Simulation summary

Q: What does rev-vdW-DF2 give for the reaction acac* + HI* → Hacac* + I* on Ir(111) (Hacac: acetylacetone (enol), acac: acetylacetonate) (remark: this method missed its lab check; the path may rise further; only an estimate, as no saddle converged)?
A: The barrier height from the separately adsorbed reactants is 0.65 eV.

Q: What does r2SCAN-D4//PBE0-D3(BJ) give for the gas-phase reaction HfCp2Cl2 → HfCp2Cl + Cl (remark: not checked against measurements)?
A: The reaction enthalpy at 298 K is 446.5 kJ mol⁻¹.

Task: estimate the HSE06 on r2SCAN+rVV10 geometries result for the polar Pca2₁ phase of Hf0.5Zr0.5O2 with 18.8 cat.% In and compensating vacancies on 4.69% of O sites (no applied stress, one quasirandom Hf13Zr13In6O61 supercell, lowest-energy route found for polarity inversion of 32 f.u., path unconstrained) (remark: the polar phase is strongly distorted; a more distorted form of the stress-free polar phase is lower).
Answer: theoretical band gap E_g (at the transition state) 4.59 eV

Q: What does HSE give for an interstitial O atom complexed with a substitutional Pt dopant in diamond cubic silicon [Fd-3m, cubic] (charge +1, spin 1/2, about Cs symmetry, nucleus: Si with 4 Si at 2.35 to 2.37 Å, 6.03 Å from the atom with the most spin, mean of 2 alike) (remark: probably depends on the cell's size; the isotropic part lacks core polarization)?
A: The ²⁹Si HFC A_xx (principal value of smallest magnitude) is -4.69 MHz, the ²⁹Si principal hyperfine coupling constant (intermediate in magnitude) is -5.05 MHz and the largest-magnitude principal value of the ²⁹Si hyperfine tensor is -13.3 MHz.

Q: What does HSE06 on r2SCAN geometries give for an O atom (bonded to 1 Ga and 2 Zn; 3.54 Å from the defect) at an O vacancy (charge 0; the missing O was bonded to 2 In and 1 Ga; nearest metals In at 1.7 Å, In at 1.8 Å, Ga at 2.4 Å, Ga at 3.5 Å and In at 3.7 Å) in amorphous InGaZnO4 (cooled at 270 K/ps) (remark: such values missed their lab check; a learned potential made the glass; includes a lasting rearrangement of the glass)?
A: The ¹⁷O quadrupole coupling constant (C_Q) is 5.67 MHz.

Q: What does RPBE ΔSCF on r2SCAN+rVV10 geometries give for a surface W atom (bonded to H and 10 W; level with the adsorbate-free surface's top heavy atom; one of 2 alike) beside the adsorbed product of the step EtSH → SEt* + H* (EtSH dissociates at a bond to H) on adsorbate-free W (110) facet (adsorbed at an areal density of 0.88/nm²) (remark: its lab check passed, but had no case like this; the product may have lower forms)?
A: The W 4f7/2 XPS peak position on a Fermi-referenced binding-energy scale calibrated with one measured line is 31.19 eV and the W 4f7/2 core-level shift with respect to the substrate line is -0.20 eV.

Task: estimate the r2SCAN+SOC result for TaInS2 [P63/mmc, hexagonal] (r2SCAN-relaxed structure) (remark: without dispersion, so weakly bound layers or chains may lie too far apart).
Answer: ballistic conductance per unit area across the (0001) plane 0.161 ×10¹⁵ S/m², ballistic conductance per unit area across the (10-10) plane 0.377 ×10¹⁵ S/m², ballistic conductance per unit area across the (11-20) plane 0.372 ×10¹⁵ S/m² and ballistic conductance per unit area across the (10-11) plane 0.380 ×10¹⁵ S/m²

Task: estimate the rev-vdW-DF2//r2SCAN+rVV10 result for the reaction O-[C3H9Si]* + MoO2Cl2 → O-MoOCl2(O[C3H9Si])* at a full inhibitor layer of (dimethylamino)trimethylsilane (bound by SiMe3(NMe2) + H* → SiC3H9* + C2H7N; 2.7 per nm²), less one molecule per cell, on a-MoO3 with 4.1 OH/nm² (Mo native oxide model) (slab cell with a surface area of 1.46 nm²) (remark: not checked against measurements; one patch of a glass that a learned potential made).
Answer: ΔE_r for forming the adsorbed products from the non-interacting reactants 0.06 eV

Q: What does r2SCAN+rVV10 give for one Bi atom on free-standing monolayer 1H-WS2 with one S vacancy in the upper face (where it lands from above, in a periodic sheet of 80 atoms)?
A: The highest occupied level relative to vacuum on the atom side is -5.57 eV and the E_LUMO vs. vacuum level on the side with the atom is -5.25 eV.

Q: What does a collision-limit estimate on CCSD(T)//PBE0-D3(BJ) give for the gas-phase reaction Ge(SiH3)Cl3 → Ge(SiH3)Cl2 + Cl (remark: not checked against measurements)?
A: The maximum possible log10 k∞ at 200 °C, k∞ in s⁻¹ is -23.9, the maximum possible log10 k∞ at 300 °C, k∞ in s⁻¹ is -16.6 and the maximum possible log10 k∞ at 400 °C, k∞ in s⁻¹ is -11.6.

Task: estimate the ωB97M-V//ωB97X-D3(BJ) result for the gas-phase ion-pair formation e⁻ + Al(allyl)2 → Al(allyl)⁺ (rearranged) + allyl⁻ + e⁻ (remark: not checked against measurements).
Answer: reaction threshold energy from thermochemistry at 0 K 8.07 eV

Task: estimate the r²SCAN result for an O atom (bonded to 2 Ga and 2 Zn at 1.87 to 2.12 Å) in amorphous In-Ga-Zn-O (In:Ga:Zn = 1:1:4) (quenched structure 2, no defects) (remark: such values missed their lab check; a learned potential made the glass).
Answer: ¹⁷O quadrupole coupling constant (C_Q) 2.87 MHz and asymmetry parameter of the nuclear quadrupole interaction 0.61